Calculated properties

Compound  Space group  System  Functional  Remark  Result
ZrSiC₂  R3m  N atom occupying a C lattice site (NC) (next to 1 Si), ε_biaxial = +3.6%, strain plane (0001) in the ordered-cell basis, doping level 1/14  HSE06  -  computed widest gap near the Fermi level 1.790 eV; computed gap between filled and empty levels 0.000 eV; net spin moment of the cell 1 μB; largest spin moment on one atom 0.069 μB
Be₂Zn₃S₄Se  R3m  neutral vacant S site (VS) (site 4 of 4), 40 atoms/cell  HSEsol  -  computed widest gap near the Fermi level 1.782 eV; computed gap between filled and empty levels 1.782 eV
CaZrO3  P3m1  under +2% of biaxial strain in the (0001) plane (on the ordered crystal's own axes)  mBJ  -  computed widest gap near the Fermi level 4.631 eV; computed gap between filled and empty levels 4.631 eV
In₈O₁₁N  P1  middle one of the dopant pairs  LDA  doubtful: the cells may differ in a second way, such as a distortion that only some of them made, so their differences needn't come from the stated change  computed widest gap near the Fermi level 0.249 eV; computed gap between filled and empty levels 0.000 eV